At the MACE-MPA-0 (machine-learned potential) level, Mg5S6Zn (No. 123) shows an elastic modulus C44 of 50.80 GPa.
At the HSE03 level, LaAuTi2O6 (P4/mmm) shows a calculated minimum direct band gap of 2.919 eV.
In experiments on LaCo5 (P6/mmm), the saturation moment per atom is 1.22 μB. At the LAK level, CaCu5-type LaCo5 (P6/mmm) shows a magnetic moment of 1.3 μB/atom.
According to PET-OMat-S (machine-learned potential), C3Hf2NZr2 (No. 166) has an atomic volume of 13 Å³/atom.